compound  method  remark  result
cubic TiC(100) on orthorhombic BaZnOS(010)  r2SCAN+rVV10 with HSE06 band edges  this method failed a lab check: a barrier's change between two metals on one substrate  electron barrier 1.36 eV; hole barrier 2.02 eV
α-Al(111) on hexagonal MoTe2(0001)  r2SCAN+rVV10 with HSE06 band edges  this method failed a lab check: a barrier's change between two metals on one substrate  electron barrier 0.373 eV; hole barrier 0.835 eV
cubic ZrN(100) on tetragonal CaO2(001), fit 2  r2SCAN+rVV10 with HSE06 band edges  this method failed a lab check: a barrier's change between two metals on one substrate  electron barrier 1.45 eV; hole barrier 3.66 eV
tetragonal PdHg(101) on rhombohedral ZnPtF6(01-12)  r2SCAN+rVV10 with HSE06 band edges  this method failed a lab check: a barrier's change between two metals on one substrate  electron barrier 0.653 eV; hole barrier 3.61 eV
P-3m1 TiSe2(0001) on F-43m ZnTe(110)  r2SCAN+rVV10 with HSE06 band edges  this method failed a lab check: a barrier's change between two metals on one substrate  electron barrier 1.92 eV; hole barrier 0.118 eV
Zr contact to In2AsP(110)  r2SCAN with HSE06 band edges  this method failed a lab check: a barrier's change between two contacts on one III–V crystal; this method failed a lab check: a barrier's change between two nitrides or other such compounds on Si or Ge  electron barrier -0.00641 eV; hole barrier 0.757 eV
FeB-type TiB(101) on trigonal AgScSe2(10-12)  r2SCAN+rVV10 with HSE06 band edges  this method failed a lab check: a barrier's change between two metals on one substrate  electron barrier 0.227 eV; hole barrier 1.12 eV
cubic ScAl3(100) on rhombohedral GeTe(11-20)  r2SCAN+rVV10 with HSE06 band edges  this method failed a lab check: a barrier's change between two metals on one substrate  electron barrier 0.476 eV